Computed values

At the r2SCAN level, intermetallic K4MgCdSn2 (No. 187) shows a nearest neighbours (Cd–Sn) of 3.02 Å, a nearest neighbours (Mg–Sn) of 3.02 Å, a nearest neighbours (K–Cd) of 3.61 Å and a nearest neighbours (K–Mg) of 3.63 Å. At the r2SCAN+rVV10 level, potassium zinc chloride (K3ZnCl5) (No. 140) shows a nearest neighbours (Zn–Cl) of 2.25 Å and a nearest neighbours (K–Cl) of 3.06 Å. According to r2SCAN+rVV10, cesium lutetium iron selenide (CsLuFeSe3) (No. 11) has a nearest neighbours (Fe–Se) of 2.42 Å, a nearest neighbours (Lu–Se) of 2.75 Å and a nearest neighbours (Cs–Se) of 3.55 Å. At the r2SCAN+rVV10 level, NaAs2S3 (No. 8) shows a nearest neighbours (As–S) of 2.16 Å and a nearest neighbours (Na–S) of 2.72 Å.